DFT results

Compound, Case, Theory, Remark, Emission width at 0 K (electron capture at charge +1) [eV]
monoclinic hafnium oxide, "V_O–Zr_Hf complex, on the O site with 3 Hf neighbours at a mean 2.08 Å, net spin 1 μB at charge +1 and 0 μB at charge 0, in a metastable form at charge 0", DD-r²SCAN, such values missed their lab check, 0.47